First-principles data

According to r2SCAN meta-GGA, O-site vacancy in 5:1 In:Zn amorphous oxide (cation atomic ratio) (mean across sites, EF at CBM, reservoir ½O2) (remark: a learned potential made the glass; not checked against measurements; some of its traps are shallow in r2SCAN, and may ionise in a larger cell) has an E_form, charge state 0 of 3.35 eV.
At the r²SCAN+rVV10//rev-vdW-DF2 level, the reaction H2* → 2 H* on Ru(0001) precovered with 2.0 tmm per nm² (1.02 nm² cell, tmm: trimethylenemethane) (remark: the same calculation in rev-vdW-DF2 missed its lab check on clean surfaces' barriers; the top lies below the separated reactants or products) shows a reaction barrier measured from the adsorbed reactant of -0.01 eV, a reverse barrier referenced to the products adsorbed separately of 0.88 eV, an ETS − E(gas-phase reactant) of -0.58 eV and a ΔETS relative to the clean surface (gas-phase reference for both) of 0.09 eV.
At the r²SCAN+rVV10 level, Ti-doped polar orthorhombic HfO2 (Pca2₁) with Ti on 6.25% of cation sites (Hf30Ti2O64 SQS (one configuration), (001) film strained biaxially by -2%, collective polarization reversal, anions crossing the cation planes, Pbcm-mediated) (remark: this method missed its lab check; real films switch at far lower fields) shows an Ec (intrinsic, max. path slope, forward) of 19.1 MV/cm and an Ec (intrinsic, max. path slope, backward) of 19.0 MV/cm.
According to r2SCAN meta-GGA, a Ga atom (bonded to 5 O at 1.84 to 2.13 Å) in a-InGaZnO4 at a low density of 5.24 g/cm³ (defect-free quenched configuration #2) (remark: such values missed their lab check; a learned potential made the glass) has a ⁷¹Ga C_Q of -19.5 MHz and an asymmetry ηQ of the quadrupole coupling tensor of 0.33.
According to DFT (PBEsol), wurtzite ZnO with Be on 8.33% of the cation sites ((0001) film at +1% biaxial strain, one quasi-random Zn44Be4O48 cell) (remark: not checked against measurements) has an a of 3.214 Å and a c-axis lattice constant of 5.089 Å.
At the DD-r²SCAN level, a pair made of the Fe interstitial and the H interstitial (Fe(i)–H(i)) in Si (μ_tot(q = +1) = 2 μB, μ_tot(q = 0) = 3 μB, q = 0 in a metastable atomic configuration) shows a configuration-coordinate difference ΔQ between the q = +1 and q = 0 equilibrium geometries of 2.41 amu^½ Å and a largest atomic displacement between the +1 and 0 charge states of 0.74 Å.
At the r2SCAN meta-GGA level, an In atom (bonded to 5 O; 3.82 Å from the defect) at interstitial H (charge -1; as H on metal; nearest metals Ga at 1.6 Å, Ga at 2.4 Å, Zn at 2.5 Å, Zn at 3.0 Å and In at 3.5 Å) in amorphous In-Ga-Zn-O (In:Ga:Zn = 2:2:1) (remark: such values missed their lab check, which had only other elements; a learned potential made the glass; usually not the lowest form at this charge; includes a lasting rearrangement of the glass) shows a ¹¹⁵In C_Q of -200 MHz and an asymmetry ηQ of the quadrupole coupling tensor of 0.65.
According to B2GP-PLYP-D3(BJ)//ωB97X-D3(BJ), electron-impact ion-pair formation from gas-phase AsHF2 giving AsF2⁺ and H⁻ (remark: not checked against measurements) has a thermochemical onset at 0 K of 11.31 eV.
According to DD-r²SCAN, Ag on the Ga site (Ag(Ga)) in beta-Ga2O3 (No. 12) (6-fold O-coordinated Ga site, mean distance 2.00 Å, total magnetic moment 1 μB for q = -1 and 0 μB for q = -2) has a charge-state transition level (−/2−) referenced to the VBM of 4.10 eV and a charge-state transition level (−/2−) under the CBM of 1.44 eV.
According to harmonic transition-state theory on rev-vdW-DF2, AlH(CH3)2* + CuI* → AlH(CH3)2I* + Cu* on θ-CuAl2(001) (Al termination) (remark: this method missed its lab check on barriers; the surface itself rearranges) has a log10 of the forward reaction rate per site in s⁻¹ at unit coverages and 200 °C of 5.1, a log10 of the forward reaction rate per site in s⁻¹ at unit coverages and 300 °C of 6.2, a log10 of the forward reaction rate per site in s⁻¹ at unit coverages and 400 °C of 7.1 and a log10 of the reverse rate constant in s⁻¹ at 300 °C, per site at unit coverages of 9.1.
According to rev-vdW-DF2, SiClCH3(ads) on HfSi(210) (Si-term., b < c < a) (remark: some starts fell apart, so it may be short-lived) has a net atoms-in-molecules (AIM) charge of the adsorbate of -0.48 e, a ΔΦ upon adsorption (1 adsorbate per 1.07 nm²) of -0.15 eV and an upper end of the adsorbate's harmonic vibrational spectrum of 3036 1/cm.
At the RPBE//rev-vdW-DF2 level, the dissociation of adsorbed H2O into adsorbed OH and H on Rh(111) shows a reaction barrier measured from the adsorbed reactant of 1.01 eV and an ETS − E(gas-phase reactant) of 0.93 eV.
At the DFT-LDA level, Mg-substituted wurtzite ZnO (50% cation-site substitution) ((0001) film, equibiaxial strain -3%, one SQS realization, cell contents Zn24Mg24O48) (remark: not checked against measurements) shows an a of 3.119 Å and a c-axis lattice constant of 5.254 Å.
At the r2SCAN meta-GGA level, the Mn interstitial (Mn(i)) in zincblende Si0.5Ge0.5 (No. 216) (ordered alloy, lowest-energy configuration for each charge state) (remark: the spin is unsure; not checked against measurements) shows a defect relaxation volume for q = 0 of 5.0 Å3, a formation energy sensitivity to equibiaxial tensile strain in the (001) plane for the defect with charge 0, ∂E_form/∂ε of -34 meV/%, a strain derivative of the defect formation energy for uniaxial stress along [110] (tensile strain positive), charge state 0, minimum over defect orientations of -25 meV/% and a dE_f/dε for uniaxial stress ∥ [110] (ε > 0 in tension, q = 0, max. over orientations) of -8 meV/%.
According to LAK on r²SCAN geometries, a Ga atom (neighbours O at 1.87, 1.87, 1.94 and 1.95 Å; H at 1.68 Å; nearest metal Ga at 2.83 Å; 1.68 Å from the defect) at an O vacancy holding two H (charge 0; as two H on metals; the missing O was bonded to 2 Ga and 2 Zn; nearest metals Zn at 1.8 Å, Ga at 2.0 Å, Ga at 2.1 Å, Zn at 2.3 Å and Ga at 3.3 Å) in a-Ga-Zn-O (cation ratio Ga:Zn = 5:1) (remark: such values missed their lab check; a learned potential made the glass) has a ⁷¹Ga C_Q of 14.5 MHz and an asymmetry ηQ of the quadrupole coupling tensor of 0.43.
According to PBE0-D3(BJ), gaseous TaF5 (at 10 Pa with 100 Pa N2 as the bath gas) (remark: not checked against measurements) has a log10 of the thermodynamic equilibrium fraction of formula units found as monomers at T = 100 °C of -0.2, a log10 of the thermodynamic equilibrium fraction of formula units found as monomers at T = 200 °C of 0.0, a log10 of the thermodynamic equilibrium fraction of formula units found as monomers at T = 300 °C of 0.0 and a log10 of the thermodynamic equilibrium fraction of formula units found as monomers at T = 400 °C of 0.0.